Calculated properties

Q: What does DFT-r2SCAN give for cubic ScVRu<sub>2</sub> (space group Fm-3m)?
A: The total magnetic moment per atom is 0.00 Bohr magnetons per atom.